Computed values

r2SCAN gives Al3CoY10 [P63/mmc] a magnitude of C_Q(Al) of 4.85 MHz and a frequency of the uppermost Al NQR line of 1.30 MHz. r2SCAN gives UEu2O5 [C2/c] a DOS(E_F) (with SOC) of 1.08 per eV per atom. r2SCAN predicts that PdCoSb4 [P2/m] has a 5p-projected electron count per Sb site in the occupied bands of 3.3 and a Sb 5p-band center vs. E_F (occupied states) of -3.15 eV. r²SCAN+rVV10 gives AuRbGeSe3 [C2/m] an average Bader volume of Rb of 30.8 Å3, an average Bader volume of Au of 30.2 Å3, an average Bader volume of Ge of 15.3 Å3 and an average Bader volume of Se of 34.9 Å3.